Simulation summary

RPBE on r²SCAN geometries gives rhenium impurity atoms dissolved in Hf (P63/mmc, no. 194) (remark: the same calculation in r2SCAN missed its lab check on differences between solutes) an equilibrium activation energy of diffusion by vacancies, from its most stable site of 3.00 eV.
optB86b-vdW on r²SCAN geometries gives dissolved Cd in Nb (Im-3m) (remark: the same calculation in r2SCAN missed its lab check on differences between solutes) an equilibrium activation energy of diffusion by vacancies, from its most stable site of 3.25 eV.
optB86b-vdW on r²SCAN geometries predicts that cobalt impurity atoms dissolved in Al (Fm-3m, no. 225) (remark: the same calculation in r2SCAN missed its lab check on differences between solutes) has an equilibrium activation energy of diffusion by vacancies, from its most stable site of 1.87 eV.
PBEsol on r²SCAN geometries predicts that rhodium impurity atoms dissolved in Ti (P63/mmc, no. 194) (remark: the same calculation in r2SCAN missed its lab check on differences between solutes; this route is in doubt) has an equilibrium activation energy of diffusion by vacancies, from its most stable site of 2.72 eV.
optB86b-vdW on r²SCAN geometries predicts that hafnium impurity atoms dissolved in W (Pm-3n, no. 223) (remark: the same calculation in r2SCAN missed its lab check on differences between solutes) has an equilibrium activation energy of diffusion by vacancies, from its most stable site of 6.52 eV.
RPBE on r²SCAN geometries gives cadmium impurity atoms dissolved in Mo (Im-3m, no. 229) (remark: the same calculation in r2SCAN missed its lab check on differences between solutes) an equilibrium activation energy of diffusion by vacancies, from its most stable site of 3.60 eV.
optB86b-vdW on r²SCAN geometries gives lanthanum impurity atoms dissolved in Cu (Fm-3m, no. 225) (remark: the same calculation in r2SCAN missed its lab check on differences between solutes) an equilibrium activation energy of diffusion by vacancies, from its most stable site of 1.09 eV.
optB86b-vdW on r²SCAN geometries gives osmium impurity atoms dissolved in Zr (P63/mmc, no. 194) (remark: the same calculation in r2SCAN missed its lab check on differences between solutes) an equilibrium activation energy of diffusion by vacancies, from its most stable site of 2.94 eV.